- NbV2C3 (space group Immm, no. 71): PBEsol mean distance from V to its 6 nearest neighbours 2.104 Å
- TiVO4 (space group Pc, no. 7): PBE mean distance from V to its 6 nearest neighbours 1.943 Å